Calculations on Y2AgGe2 [P4/mbm, No. 127] ((100) in-plane biaxial strain of +2%, no out-of-plane cell relaxation) with PBE (remark: doubtful: the average over energy may be far from the value at the Fermi level itself, and can even change the other way) yield a N(E) within ~0.2 eV of E_F of 0.513 states/eV per atom.